According to LAK, a (1 1 0) slab of cubic AgSnSb in F-43m (7.1 Å thick) has an ionisation energy of 4.3 eV.
At the vdW-DF-C09 level, a thin (100)-oriented layer of Pt2Pd2Sn (thickness ≈ 9 Å, indexed as {100} in the underlying tetragonal cell, Ni substituted for the outermost Pd) shows a calculated bandgap energy of 0.0 eV.
At the BEEF-vdW level, a Mo substitutional on Pt (MoPt) in tetragonal platinous sulfide (1 in every 16 substituted) (remark: doubtful: the moment doesn't fit the electron count, so bands are partly filled on this k-mesh) shows a net spin magnetization integrated over the cell of 1.063 Bohr magnetons and a largest atomic spin magnetic moment of 0.642 Bohr magnetons.
At the r2SCAN+D3(BJ) level, a sheet of ScBiTe3 in R3m (2 layers) (remark: doubtful) shows an ionisation energy of 6.2 eV.
At the GGA-PBEsol level, a neutral Ti-on-W antisite in Zr3TiWSi3 in P-6c2 (32-atom cell) shows an average DOS within approximately ±0.4 eV of the Fermi level of 0.590 states/eV per atom.
According to r²SCAN, monoclinic Ba3Sc2Bi4 in C2/m (remark: without LO-TO splitting) has an ω_max(Γ) of 246 cm⁻¹.
According to HSE, orthorhombic Hf2V2C3N in Pmmm has an average DOS within approximately ±0.4 eV of the Fermi level of 0.404 states/eV per atom.
At the HSE level, tetragonal BaCe2ZnS5 in I4/mcm (remark: doubtful) shows a calculated largest eigenvalue gap in the neighborhood of the Fermi level of 1.615 eV.
According to PET-OMat-S (machine-learned potential), trigonal MgPb3Sn2Se6 in P3m1 has a c44 of 35.68 GPa and a Poisson's ratio (Voigt–Reuss–Hill average) of 0.293.
At the vdW-DF2 level, the (100) surface of Zn5STe4 in Imm2 (6.3 Å film) (remark: doubtful: it includes the strain energy of another functional's geometry) shows a surface energy of 0.3 J m⁻².
At the HSE level, a (1 0 0) slab of monoclinic Pd3Au8 in C2/m (8.6 Å thick) shows a work function of 5.1 eV.
According to r²SCAN, a (1 1 0) slab of orthorhombic Rb2PdCl3I in Amm2 (8.2 Å thick) has an EA of 3.9 eV.
According to HSE, a (001) film of Ti5O2 (about 8 Å thick, with V for the outermost Ti) has a work function of 3.2 eV.
At the r2SCAN+SOC level, a neutral vacant Sr site (VSr) in cubic Sr2AgBi in Fm-3m (simulation box of 32 atoms) shows a calculated energy gap between occupied and unoccupied states of 0.000 eV.
At the r2SCAN+D3(BJ) level, the (110) surface of HfGe2 in Cmcm (14.7 Å film) shows a work function of 3.3 eV.
According to revTPSS, cubic Nb6FeRu in Pm-3 has an average DOS within approximately ±0.4 eV of the Fermi level of 0.830 states/eV per atom.
According to SevenNet-l3i5 (machine-learned potential), stannite-type Cu2HgGeTe4 has a bulk elastic modulus of 45 GPa.
According to HSE, a (1 1 0) slab of cubic ScMnRh2 in Fm-3m (6.5 Å thick) has a work function of 4.1 eV.
At the GGA-PBEsol level, a (0 1 0) slab of orthorhombic Fe2NiB in Pnma (9.8 Å thick) shows an average DOS within approximately ±0.2 eV of the Fermi level of 0.787 states/eV per atom, a spin polarization P close to the Fermi level of -32.40 % and a largest atomic spin magnetic moment of 2.422 Bohr magnetons.
According to HSE, a (10-11) slab of ilmenite-type zinc metatitanate (12.5 Å thick) has an EA of 3.1 eV.
According to GGA-PBEsol, tetragonal Nb7Ru in I4/mmm has an E_form of -0.1 eV atom⁻¹.
At the r²SCAN level, a Ti substitutional on Zr (TiZr) (17-fold site) in hexagonal Zr5CoSb3 in P63/mcm (1 in every 20 substituted) shows an average DOS within approximately ±0.4 eV of the Fermi level of 0.658 states/eV per atom.
According to PET-OMAD-S (machine-learned potential), orthorhombic BaMg6AgAu3 in Amm2 has an arithmetic mean of the Voigt and Reuss shear moduli of 22.41 GPa, a modulus of elasticity (Hill average) of 59.25 GPa, a maximum phonon frequency at Γ (simulation cell) of 263.0 cm⁻¹, an enthalpy of mixing ΔH_mix from the P-6m2 end members BaMg6Ag4 and BaMg6Au4 of -6.286 meV per atom, a Poisson's ratio (Voigt–Reuss–Hill average) of 0.322 and a polycrystalline longitudinal elastic wave velocity vl of 3.518 km s⁻¹.
At the r²SCAN level, Fe substituting for Co (next to 2 Cu and 6 Sn) in Co2AuCu3Sn6 in P312 (1 in 6) (remark: doubtful: it includes the strain energy of another functional's geometry) shows an energy of substitution of 0.5 eV.